First-principles data

AlB₅N₆ [P6̄2m, hexagonal] (-1.5% uniaxial strain parallel to [11̄00]) was studied in GFN1-xTB (tight binding) (remark: doubtful), where its m_h* (harmonic average over directions) equals 1.274 m_0. Within DFT (PBEsol), MgAl₂HfO₆ [R32, rhombohedral] is found to have a m_h* (harmonic average over directions) of 0.801 m_0. NbVO5 [Cm] (-2.4% biaxial strain in the (001) plane) was studied in r2SCAN meta-GGA (remark: doubtful), where its m_h* (harmonic average over directions) equals 2.120 m_0 and its E_strained − E_unstrained equals 15.04 meV atom⁻¹. Na2AuClBr2 [P3m1] was studied in DFT (PBE), where its m_h* (harmonic average over directions) equals 1.394 m_0.